{"compound": "a-Ga2O3", "system": "Ga atom (bonded to 5 O; 2.54 Å from the defect) at interstitial H (charge -1; as a hydroxyl; nearest metals Ga at 2.0 Å, Ga at 2.5 Å, Ga at 2.5 Å, Ga at 3.1 Å and Ga at 3.7 Å)", "method": "LAK on r2SCAN geometries", "remark": "such values missed their lab check; a learned potential made the glass; metals trap two of the electrons, and in HSE06 such forms are almost never as stable as charge +1", "quadrupole coupling C_Q of ⁷¹Ga [MHz]": 19.6}
{"compound": "HfO2(-111) (monoclinic, hydroxylated, 2.3 terminal OH nm⁻² + 2.3 bridging OH nm⁻²)", "system": "Mo atom (in C10H24MoN3; bonded to 3 N, and to 2 O of the surface) of the adsorbed product of the step O-H* + Mo(NtBu)2(NMe2)2 → O-Mo(NtBu)2(NMe2)* + HNMe2, at a coverage of 0.76/nm²", "method": "r2SCAN+rVV10", "remark": "the product may have lower forms", "shortest bond length Mo-N [Å]": 1.74, "longest bond length Mo-N [Å]": 2.09, "shortest bond length Mo-O (to the surface) [Å]": 1.86, "longest bond length Mo-O (to the surface) [Å]": 2.20, "height above the adsorbate-free surface's top heavy atom [Å]": 0.8}
{"compound": "4H-SiC", "space_group": "P63mc", "system": "As on C's site, 4H polytype, hexagonal (h) C site, charge +1", "method": "HSE06 (partly with r2SCAN force constants) + T-matrix", "remark": "not checked against measurements; the defect's scattering is probably a little low; a weak resonance can come from the cell's size", "resonant phonon-scattering frequency [THz]": 5.4}
{"compound": "the gas-phase reaction Ta(iPr)Cl4 → TaHCl4 + propene", "method": "CCSD(T)//PBE0-D3(BJ)", "remark": "not checked against measurements", "reaction enthalpy at 298 K [kJ/mol]": 108.9}
{"compound": "gas-phase reaction TiCp2Cl2 + SiH4 → TiCp2HCl + SiH3Cl", "method": "CCSD(T)//PBE0-D3(BJ)", "remark": "not checked against measurements", "activation enthalpy at 298 K (one step, from separated reactants) [kJ/mol]": 120.8}
{"compound": "amorphous 4:2:3 indium-gallium-zinc oxide", "system": "O atom (bonded to 3 In and 1 Zn at 1.88 to 2.45 Å), quenched structure 4, no defects", "method": "HSE06 on r2SCAN geometries", "remark": "such values missed their lab check; a learned potential made the glass; the sign means little, as η is near 1", "quadrupole coupling C_Q of ¹⁷O [MHz]": 3.53}
{"compound": "methylated a-SiO2 representing SiOCH, with surface densities of 2.8 nm⁻² for Si-CH3 and 1.4 nm⁻² for OH", "system": "reaction O-[C3H9Si]* + CoCp2 → O-Co(C5H5)* + [C3H9Si]C5H5 (CoCp2 = bis(cyclopentadienyl)cobalt) at a full inhibitor layer of (dimethylamino)trimethylsilane (bound by SiMe3(NMe2) + H* → SiC3H9* + C2H7N; 0.7 per nm²), slab cell with a surface area of 1.45 nm²", "method": "rev-vdW-DF2//r2SCAN+rVV10", "remark": "not checked against measurements; a higher saddle may lie on the way; from a constrained structure, not a true saddle; one patch of a glass that a learned potential made; the slab may have a lower form", "transition-state energy (relative to the separated reactants) [eV]": 2.24, "activation barrier (from the adsorbed state) [eV]": 2.79}
{"compound": "reaction AlCpCl* → Al(Cp)* + Cl* on Al/Ir-terminated IrAl(110)", "method": "RPBE//rev-vdW-DF2", "activation barrier from the adsorbed reactant [eV]": 0.75}